r2SCAN meta-GGA gives the barium lanthanum rhodium oxide Ba₃LaRhO₆ (space group R-3c, no. 167) an electron mass (in the ab plane) of 3.2 m_e and an electron mass (along c) of 1.2 m_e. r2SCAN+rVV10 predicts that HgC₁₂N₆H₈Cl₂ (space group P-1, no. 2) has an electron mass (at 8° from a) of 1.6 m_e, an electron mass (at 9° from c) of 4.0 m_e and an electron mass (at 8° from the normal to the ac plane) of 23 m_e. r2SCAN+rVV10 predicts that C₃H₁₀NBr (space group P2₁/m, no. 11) has an electron mass (along b) of 0.71 m_e, an electron mass (at 5° from [101]) of 0.93 m_e and an electron mass (at 9° from [10−1]) of 5.0 m_e. r2SCAN meta-GGA gives Sb₂P₃O₁₂ (space group R-3, no. 148) an electron mass (in the ab plane) of 1.8 m_e and an electron mass (along c) of 2.3 m_e. r2SCAN+rVV10 gives CrH₂C₄PO₄ (space group Cmce, no. 64) an electron mass (along a) of 11 m_e and an electron mass (along b) of 14 m_e. r2SCAN+U+rVV10 predicts that the silver manganese tin chloride Ag₂MnSnCl₆ (space group R-3, no. 148) has an electron mass (in the ab plane) of 0.59 m_e and an electron mass (along c) of 2.1 m_e. r2SCAN+rVV10 predicts that ordered BeBr₁.₅Cl₀.₅ (space group Cm, no. 8) has an electron mass (along b) of 0.50 m_e, an electron mass (at 5° from c) of 0.56 m_e and an electron mass (at 5° from the normal to the bc plane) of 0.68 m_e. r2SCAN+rVV10 predicts that C₁₃H₁₂ClNO (space group P-1, no. 2) has an electron mass (at 22° from [110]) of 1.6 m_e, an electron mass (at 3° from [1−10]) of 2.9 m_e and an electron mass (at 2° from the normal to the ab plane) of 23 m_e. r2SCAN+U predicts that Na2CoCl4 (space group Pnma) has an electron mass (along c) of 5.3 m_e. r2SCAN+rVV10 gives HgKPS₄ (space group P2₁/m, no. 11) an electron mass (along b) of 0.48 m_e, an electron mass (along a) of 1.8 m_e and an electron mass (normal to the ab plane) of 10 m_e. r2SCAN meta-GGA gives the actinium copper osmium oxide Ac₂CuOsO₈ (space group P-1, no. 2) an electron mass (at 5° from c) of 0.55 m_e, an electron mass (at 5° from the normal to the bc plane) of 3.9 m_e and an electron mass (at 7° from the normal to the ac plane) of 19 m_e. r2SCAN+rVV10 gives the potassium yttrium uranium telluride K₄Y₃UTe₈ (space group R-3m, no. 166) an electron mass (in the ab plane) of 0.43 m_e and an electron mass (along c) of 0.77 m_e. r2SCAN meta-GGA gives HgZnAsO₅H (space group Pnma, no. 62) an electron mass (along c) of 0.30 m_e, an electron mass (along a) of 0.45 m_e and an electron mass (along b) of 0.48 m_e. r2SCAN meta-GGA gives CdCoIO6 (space group P312) an electron mass (in the ab plane) of 0.51 m_e and an electron mass (along c) of 0.42 m_e. r2SCAN meta-GGA gives the cesium niobium tungsten oxide CsNbWO₆ (space group Imma, no. 74) an electron mass (along a) of 0.68 m_e, an electron mass (along c) of 1.3 m_e and an electron mass (along b) of 1.5 m_e. r2SCAN+U+rVV10 predicts that K3AgMnCl6 (space group R-3c) has an electron mass (in the ab plane) of 0.51 m_e and an electron mass (along c) of 0.45 m_e. r2SCAN meta-GGA gives the cadmium zinc oxide CdZn₂O₃ (space group Cc, no. 9) an electron mass (at 2° from a) of 0.13 m_e, an electron mass (along b) of 0.14 m_e and an electron mass (at 2° from the normal to the ab plane) of 0.14 m_e. r2SCAN+rVV10 gives Y7Cu3Te12 (space group P1) an electron mass (at 7° from a) of 0.37 m_e, an electron mass (at 4° from the normal to the ac plane) of 0.40 m_e and an electron mass (at 7° from the normal to the ab plane) of 0.45 m_e. r2SCAN meta-GGA predicts that the magnesium molybdenum oxide Mg₃MoO₆ (space group R-3, no. 148) has an electron mass (in the ab plane) of 3.7 m_e and an electron mass (along c) of 3.0 m_e. r2SCAN+rVV10 predicts that Lu₂CI₂ (space group P-3m1, no. 164) has an electron mass (in the ab plane) of 0.32 m_e and an electron mass (along c) of 3.3 m_e. r2SCAN+rVV10 predicts that the silver copper plutonium chloride AgCu₂PuCl₈ (space group P-1, no. 2) has an electron mass (at 15° from [1−11]) of 3.1 m_e, an electron mass (at 16° from [011]) of 11 m_e and an electron mass (at 20° from [11−1]) of 14 m_e. r2SCAN+U gives the thulium manganese oxide TmMnO₃ (space group Pnma, no. 62) an electron mass (along b) of 0.81 m_e, an electron mass (along c) of 2.5 m_e and an electron mass (along a) of 3.6 m_e. r2SCAN meta-GGA predicts that Nb₂SrKO₆F (space group Immm, no. 71) has an electron mass (along b) of 0.39 m_e and an electron mass (along a) of 0.39 m_e. r2SCAN meta-GGA predicts that the holmium copper tungsten oxide HoCuW₂O₈ (space group P2/c, no. 13) has an electron mass (along b) of 2.2 m_e, an electron mass (at 3° from [10−1]) of 2.8 m_e and an electron mass (at 22° from the normal to the bc plane) of 8.2 m_e. r2SCAN+rVV10 gives NbBrCl3 (space group C2/m) an electron mass (at 23° from [101]) of 1.7 m_e, an electron mass (along b) of 3.0 m_e and an electron mass (at 5° from [10−1]) of 4.7 m_e. r2SCAN meta-GGA predicts that ordered MgSiAs₀.₅P₁.₅ (space group C2, no. 5) has an electron mass (along b) of 0.35 m_e, an electron mass (at 3° from c) of 0.35 m_e and an electron mass (at 3° from the normal to the bc plane) of 0.39 m_e. r2SCAN+rVV10 predicts that C₁₀H₁₈ (space group P2₁/c, no. 14) has an electron mass (along b) of 1.6 m_e, an electron mass (at 12° from a) of 1.8 m_e and an electron mass (at 12° from the normal to the ab plane) of 12 m_e. r2SCAN meta-GGA gives the praseodymium copper selenide PrCuSe₂ (space group P2₁/c, no. 14) an electron mass (at 15° from [101]) of 0.25 m_e, an electron mass (along b) of 0.28 m_e and an electron mass (at 19° from [10−1]) of 1.2 m_e. r2SCAN+rVV10 gives Au₂SrGeSe₂S₂ (space group C2, no. 5) an electron mass (at 5° from c) of 0.25 m_e, an electron mass (along b) of 0.33 m_e and an electron mass (at 5° from the normal to the bc plane) of 0.38 m_e. r2SCAN+rVV10 predicts that AgIO2F2 (space group Cmcm) has an electron mass (along c) of 0.86 m_e, an electron mass (along a) of 1.1 m_e and an electron mass (along b) of 2.0 m_e. r2SCAN+rVV10 gives the potassium tin antimonide K₅SnSb₃ (space group P2₁/c, no. 14) an electron mass (along b) of 0.74 m_e, an electron mass (normal to the ab plane) of 1.6 m_e and an electron mass (along a) of 14 m_e. r2SCAN+U+rVV10 predicts that the vanadium iodide VI₃ (space group C2/c, no. 15) has an electron mass (along b) of 13 m_e and an electron mass (along [101]) of 34 m_e.